Computed values

DFT-PBEsol run on tetragonal CdS (P42/mnm, #136) finished: lowest optical phonon at the zone centre (negative if imaginary) = 18.34 cm⁻¹